formula & case & method & remark & ΔE$_{relax}$ (cation, neutral geometry → cation geometry) [eV] & anion relaxation energy (E$_{relaxed}$ − E$_{neutral}$ geometry) [eV] \\
\hline
gaseous TaOBr & name: bromooxotantalum & ωB97M-V//ωB97X-D3(BJ) & a ground state's spin is unsure & -0.26 & -0.09 \\